Calculated properties

| compound | system | functional | remark | result |
|---|---|---|---|---|
| dissociation of adsorbed Al(N(CH3)2) into adsorbed Al and adsorbed N(CH3)2 on Al/Rh-terminated RhAl(110) | - | rev-vdW-DF2 | - | r(Al···N) of the scissile bond in the transition structure 2.66 Å; ν_imag of the transition state (magnitude, slab frozen) 190 1/cm; transition-state net Bader charge of the adsorbate 0.36 e; ZPE(TS) − ZPE(reactant state) -0.04 eV |
| the reaction AlH2(N(CH3)2)* → AlH2* + N(CH3)2* on Al/Sc-terminated Al3Sc(111) | - | rev-vdW-DF2 | - | r(Al···N) of the scissile bond in the transition structure 2.59 Å; ν_imag of the transition state (magnitude, slab frozen) 152 1/cm; transition-state net Bader charge of the adsorbate -1.05 e; ZPE(TS) − ZPE(reactant state) -0.07 eV |
| the reaction Al(iPr-amd)I2* → AlI2* + iPr-amd* on Al-terminated θ-CuAl2(001) | iPr-amd: N,N'-diisopropylacetamidinate | rev-vdW-DF2 | the saddle has no imaginary mode on a rigid slab; the surface itself rearranges; further bonds break past the saddle | r(Al···N) of the scissile bond in the transition structure 3.31 Å; transition-state net Bader charge of the adsorbate -2.52 e; ZPE(TS) − ZPE(reactant state) -0.06 eV |
| surface reaction Al(N(CH3)2)2I(ads) → Al(N(CH3)2)I(ads) + N(CH3)2(ads) on γ-TiAl(110) with Al termination | - | rev-vdW-DF2 | - | r(Al···N) of the scissile bond in the transition structure 2.99 Å; ν_imag of the transition state (magnitude, slab frozen) 107 1/cm; transition-state net Bader charge of the adsorbate -1.47 e; ZPE(TS) − ZPE(reactant state) -0.05 eV |
| the reaction Al(N(CH3)2)2(dmap)* → Al(N(CH3)2)(dmap)* + N(CH3)2* on Al/Ni-terminated NiAl(110) | dmap: 1-dimethylamino-2-propoxide | rev-vdW-DF2 | - | r(Al···N) of the scissile bond in the transition structure 2.66 Å; ν_imag of the transition state (magnitude, slab frozen) 48 1/cm; transition-state net Bader charge of the adsorbate -0.51 e; ZPE(TS) − ZPE(reactant state) 0.02 eV |
| loss of the N(CH3)2 ligand from Al(N(CH3)2)Cl2* to form AlCl2* and N(CH3)2* on the Al-terminated (110) surface of Al3Ta | - | rev-vdW-DF2 | - | r(Al···N) of the scissile bond in the transition structure 2.94 Å; ν_imag of the transition state (magnitude, slab frozen) 177 1/cm; transition-state net Bader charge of the adsorbate -1.19 e; ZPE(TS) − ZPE(reactant state) -0.05 eV |
| elementary step *Al(N(CH3)2)(Me-amd) → *Al(Me-amd) + *N(CH3)2 over Al/Ir-terminated IrAl(110) | Me-amd: N,N'-dimethylacetamidinate | rev-vdW-DF2 | - | r(Al···N) of the scissile bond in the transition structure 3.00 Å; ν_imag of the transition state (magnitude, slab frozen) 83 1/cm; transition-state net Bader charge of the adsorbate 0.61 e; ZPE(TS) − ZPE(reactant state) -0.05 eV |
| the reaction Al(Me-amd)* → Al* + Me-amd* on Al-terminated RuAl(100) | Me-amd: N,N'-dimethylacetamidinate | rev-vdW-DF2 | - | r(Al···N) of the scissile bond in the transition structure 2.52 Å; ν_imag of the transition state (magnitude, slab frozen) 64 1/cm; transition-state net Bader charge of the adsorbate -0.99 e; ZPE(TS) − ZPE(reactant state) 0.03 eV |